Simulation summary

CaAlSi (space group Pnma, #62) by r²SCAN -> density 2.53 g/cm^3, signed distance to the hull of all other phases (positive above) 34 meV atom⁻¹, cohesive energy 3.86 eV/atom, total DOS at the Fermi energy 0.33 per eV per atom